Simulation summary

Calculations on a (110) thin film of ScAu (thickness of about 14 Å, with substitution of the outermost Sc by Mn) with HSE06 hybrid DFT yield a net magnetization of 0.81 μ_B/atom. With HSE06 hybrid DFT, we obtain for La3Co3Bi in P63/m (remark: doubtful) a net magnetization of 0.47 μ_B/atom.